Calculated properties

Calculations on a Ga atom (bonded to 4 O; 3.41 Å from the defect) at interstitial H (charge +1; as a hydroxyl; nearest metals Ga at 2.4 Å, Zn at 2.5 Å, Ga at 2.7 Å, Ga at 3.4 Å and Zn at 3.5 Å) in amorphous InGaZnO4 of low density (5.24 g/cm³) with r²SCAN (remark: not checked against measurements; a learned potential made the glass; without the cell's charged background, about 0.2 eV higher per unit of positive charge; with the core hole its sign may differ) yield an initial-state Ga 1s binding energy relative to the average for gallium in the defect-free film of 0.19 eV and a Ga 1s BE shift (initial state only, same atom, defective minus pristine) of 0.20 eV.

Calculations on the reaction O-H* + TiCl4 → O-TiCl3* + HCl at a full inhibitor layer of acetic acid (bound by AcOH + OH* → C2H3O2* + H2O; 3.4 per nm²), less one molecule per cell, on a-SiO2 with an OH site density of 4.1 sites/nm² (supercell area of 1.45 nm²) with r²SCAN+rVV10 (remark: one patch of a glass that a learned potential made; the slab has a lower form) yield an atoms-in-molecules (AIM) charge of the reacting O atom at the transition state of -1.42 e, an atoms-in-molecules (AIM) charge of the reacting H atom at the transition state of 0.51 e, an atoms-in-molecules (AIM) charge of the reacting Ti atom at the transition state of 2.11 e and an atoms-in-molecules (AIM) charge of the reacting Cl atom at the transition state of -0.54 e.

Calculations on the H_i-Sr_Hf complex in monoclinic HfO2 (overall spin moment 1 μB when the defect charge is 0, 0 μB when it is -1) with HISS (remark: one charge is never the lowest (negative U)) yield a ΔQ (0/-1) of 3.53 amu^½ Å and a maximum atomic displacement between charge states 0 and -1 of 0.23 angstrom.

Calculations on the reaction Et* → CH2=CH2* + H* (ligand's decomposition on a metal; following C2H6 → Et* + H) on clean copper (111) surface (surface supercell of 0.88 nm²) with r²SCAN+rVV10 yield an E_act of 0.73 eV and a reverse barrier of 0.39 eV.